Computed values

Q: What does hybrid DFT (HSE06) give for Zr_Si near the o-phase Hf0.5Zr0.5O2(100)/amorphous SiO2 heterointerface (1.5 Å from interface 1 in a-SiO2, coordinated by 4 O) (remark: one site in one model)?
A: The net spin moment (charge state -1) is 1 μB, the length of the Zr atom's shortest bond, to O (charge state -1) is 1.910 Å, the intrinsic atomic orbital (IAO) charge of the Zr atom (charge state -1) is 1.60 e and the largest Hirshfeld spin of one atom, on Zr (charge state -1) is 0.64 μB.

Task: estimate the hybrid DFT (HSE06) result for interstitial O near the SiO2/GaN interfaces on both polar faces (0.2 Å into the GaN from interface 1, the Ga face, (0001), of GaN against SiO2, bonded to 2 Ga + 1 N at charge +2, bonded to 3 Ga at charge -2) (remark: one site in one model).
Answer: net spin moment (charge state 0) 0.00 μB, length of the O atom's shortest bond, to N (charge state 0) 1.491 Å and intrinsic atomic orbital (IAO) charge of the O atom (charge state 0) -0.49 e

Task: estimate the hybrid DFT (HSE06) result for substrate-free 1L 1T-PtSe2 containing an intralayer Fe interstitial (remark: such sites, shapes and spins missed their lab check).
Answer: net spin moment (charge +1) 5 μB, distance from the Fe atom to its nearest neighbour, Se (charge +1) 2.40 Å, Bader charge of the Fe atom (charge +1) 1.16 e, distance from the Fe atom to its nearest neighbour, Pt (charge 0) 2.39 Å, Bader charge of the Fe atom (charge 0) 1.17 e and net spin moment (charge -1) 3 μB

Q: What does hybrid DFT (HSE06) give for interstitial O near the interface of amorphous SiO2 on amorphous InGaZnO4 (4.7 Å into the amorphous InGaZnO4 from interface 1, bonded to 1 Ga + 1 In + 1 O at charge +2, bonded to 2 Ga + 2 In at charge -2) (remark: one site in one model; its depth differs with its charge)?
A: The net spin moment (charge state +2) is 0.00 μB, the length of the O atom's shortest bond, to O (charge state +2) is 1.419 Å and the intrinsic atomic orbital (IAO) charge of the O atom (charge state +2) is -0.42 e.

Q: What does hybrid DFT (HSE06) give for O vacancy with 2 added F atoms near the amorphous La2O3/amorphous HfO2 interface (0.5 Å into the a-HfO2 from interface 1) (remark: one site in one model; its depth differs with its charge)?
A: The net spin moment (charge state +1) is 1 μB and the largest Hirshfeld spin of one atom, on O (charge state +1) is 0.66 μB.

Q: What does hybrid DFT (HSE06) give for an O vacancy near the interface of amorphous La2O3 on amorphous SiO2 (1.5 Å into the amorphous La2O3 from interface 2, at a site bonded to 4 La) (remark: one site in one model)?
A: The net spin moment (charge state 0) is 0.00 μB, the shortest distance across the vacancy, La-La (charge state 0) is 3.92 Å and the largest Hirshfeld spin of one atom, on La (charge state 0) is -0.16 μB.

Task: estimate the hybrid DFT (HSE06) result for As on Si's site with added H near the interface of HfO2/SiO2 on Si0.75Ge0.25(001) strained to Si (3.1 Å into the Si0.75Ge0.25 from interface 1, the upper (001) face of Si0.75Ge0.25 against SiO2) (remark: one site in one model; the passivant doesn't stay bonded at the defect).
Answer: net spin moment (charge state 0) 0.00 μB

Q: What does hybrid DFT (HSE06) give for Se-site Si in free-standing 1T-SnSe2 single layer (remark: the same atoms are lower as another defect; such sites, shapes and spins missed their lab check)?
A: The net spin moment (charge -2) is 0.0 μB, the distance from the Si atom to its nearest neighbour, Sn (charge -2) is 2.67 Å and the Bader charge of the Si atom (charge -2) is 0.07 e.

Q: What does HSE06-D3(BJ) on r2SCAN+rVV10 geometries give for one fluorine atom on free-standing monolayer hexagonal BN with a Stone–Wales defect (binding site reached from the side opposite the upper one, the two sides of the relaxed defect differing) (remark: the atom heals the defect)?
A: The net spin moment is 1 μB and the theoretical gap between the filled and empty levels at Γ (in a periodic sheet of 72 atoms) is 2.75 eV.

Q: What does hybrid DFT (HSE06) give for Sb on Si's site with added H near the interface of nitrided SiO2 on the polar faces of 4H-SiC (3.1 Å inside 4H-SiC at interface 1 with nitrided SiO2 (Si face, (0001))) (remark: one site in one model; its depth differs with its charge)?
A: The net spin moment (charge state +1) is 1 μB and the largest Hirshfeld spin of one atom, on C (charge state +1) is 0.61 μB.

Q: What does hybrid DFT (HSE06) give for a near-interface Si vacancy at SiO2 on Si(001) (model 3) (3.4 Å into the Si from interface 1, Si coordination 4) (remark: one site in one model)?
A: The net spin moment (charge state -1) is 1 μB, the shortest distance across the vacancy, Si-Si (charge state -1) is 3.21 Å and the largest Hirshfeld spin of one atom, on Si (charge state -1) is 0.24 μB.

Q: What does hybrid DFT (HSE06) give for an O vacancy near the interface of Hf0.5Zr0.5O2/SiO2 on Si(001) (1.1 Å into the amorphous Hf0.5Zr0.5O2 from interface 2, the first interface of SiO2 with Hf0.5Zr0.5O2, at a site bonded to 1 Hf + 2 Zr) (remark: one site in one model)?
A: The net spin moment (charge state +2) is 0.00 μB and the shortest distance across the vacancy, Hf-Zr (charge state +2) is 3.64 Å.